TiO2 in the anatase structure with Ti-site substitution of 3 Ce per 8 f.u., one quasi-random cell, stress-free, space group P1
functional: r2SCAN+rVV10
remark: not checked against measurements; the anatase cell is probably only metastable; the anatase cell is partly reconstructed; functionals give different forms of the anatase cell; the relaxation didn't fully converge
average distance from Ce to its bonded neighbors: 2.319 Å
length of the shortest bond to any cerium atom: 2.175 Å
Ce-site ECoN: 7
largest Ce displacement magnitude u_max from ideal positions: 1.06 Å
average distance from Ti to its bonded neighbors: 1.906 Å
length of the shortest bond to any titanium atom: 1.819 Å